PBEsol ΔSCF on r²SCAN+rVV10 geometries predicts that an O atom (in OH; bonded to H, and to Si of the surface; accepting an H bond from O, donating an H bond to O) of reacted H2O (split into OH (on Si) and H (on O)) on surface of dried amorphous SiO₂, with exposed Si atoms under strain and 1.4 free OH per square nanometre (at a coverage of 0.69/nm²) (remark: its lab check passed, but had no case like this; one small patch, and a learned potential made the glass; the surface is metastable, as it has a lower form; other products may be lower) has an O 1s binding energy (referenced to the vacuum level of the adsorbate-free surface, calibrated to one measured line) of 538.87 eV and an O 1s core-level shift with respect to the substrate line of 0.69 eV.